formula, symmetry, case, method, result, expt.
Ca2ZnO3, P-3m1, -, GW (G₀W₀@r²SCAN), "calculated direct gap E_g,dir 5.186 eV", -
hexagonal gallium sesquisulfide, "P6₁, No. 169", (0001) in-plane biaxial strain of +1%, PBEsol, "calculated direct gap E_g,dir 1.736 eV", unstrained Ga2S3 (Cc): band gap = 3.2 eV
GeSb₂Te₄ (GST-124), "R3m, No. 160", -, LAK, "calculated direct gap E_g,dir 0.262 eV", -
MgCdSeTe, "R3m, No. 160", in the MgZnSeTe lattice, HSE06, "calculated direct gap E_g,dir 2.016 eV", -
Pb₃Sn₂S₄Se, "R3m, No. 160", (0001) in-plane biaxial strain of +1.6%, HSE06, "calculated direct gap E_g,dir 0.412 eV", -
SnPtS4, P-3m1, +3% uniaxial strain along [1-100], OFR2, "calculated direct gap E_g,dir 1.406 eV", -
vacancy-ordered double perovskite Cs2SnBr6, Fm-3m, -, SCAN, "calculated direct gap E_g,dir 1.773 eV", -
Zn₃S₂Te, "I4̄m2, No. 119", [001] axis strained uniaxially by -1.5%, DD-RSH-CAM, "calculated direct gap E_g,dir 2.550 eV", -
chalcopyrite zinc silicon diarsenide, -, -, DD-RSH-CAM, "calculated direct gap E_g,dir 1.701 eV", "smallest direct gap = 2.13 eV (300 K, A transition, electroreflectance)"
InAl₅N₄As₂, "R3, No. 146", (0001) in-plane biaxial strain of +1.6%, GW (G₀W₀@r²SCAN), "calculated direct gap E_g,dir 2.594 eV", -
Hg2STe, P-4m2, +1% biaxial strain in the (001) plane, SOGGA11-X, "calculated direct gap E_g,dir 1.429 eV; E(ε) − E(0) 0.913 meV per atom; mean in-plane normal stress in the tension-positive convention 0.509 GPa", -
CdHgS2, I-42d, -, HSE06, "calculated direct gap E_g,dir 1.233 eV", -